{"compound": "Sr2Mo2O5 (strontium molybdenum oxide)", "space_group": "Cmcm", "method": "r²SCAN", "net magnetic moment [μB per atom]": 0.00}